{"compound": "tetragonal intermetallic LaHg3Al", "space_group": "I4mm", "system": "-1% biaxial strain in the (001) plane", "method": "DFT-PBEsol", "remark": "without LO-TO splitting", "highest phonon wavenumber at q = 0 (without LO–TO splitting) [cm^-1]": 311}